Computed values

compound, symmetry, case, functional, computed widest band gap in the vicinity of the Fermi level [eV], computed energy separation between the highest filled and lowest empty states [eV]
ordered PbHf₀.₅Ti₀.₅O₃, Pmm2, "O-site F (next to 1 Hf), 16.7% F", r2SCAN meta-GGA, 2.822, 0.000
Al₄As₆GaIn, P2, "neutral As vacancy (next to 2 Al, 1 Ga and 1 In), 24-atom cell", DFT (PBEsol), 0.256, 0.000